Computed values

We ran r²SCAN-D4//ωB97X-D3(BJ) (ωB97X-V for some structures) on the gas-phase abstraction Ni(dmap)2 + CH3 → Ni(CH3N(CH2)CH2CH(CH3)O)(dmap) + CH4 (dmap: 1-dimethylamino-2-propoxide) (remark: the same calculation in ωB97M-V missed its lab check on transition metals' reaction enthalpies; spin-contaminated) and found that its ΔH_rxn at 298 K is -86.6 kJ/mol.